Computed values

Compound & Space group & Theory & Result \\
\hline
MgYCu3Ag & R3m & r²SCAN-L & volume 17 Å³/atom \\
Rb2Zn2OSe2 & C2/m & MACE-MPA-0 (machine-learned potential) & shear modulus (Hill average) 15.29 GPa; Young's modulus (Hill average) 38.40 GPa; highest zone-centre vibration of the computed cell 586.6 cm⁻¹; Poisson's ratio (Hill average) 0.256; longitudinal speed of sound in a polycrystal 3.212 km/s; transverse speed of sound in a polycrystal 1.839 km/s \\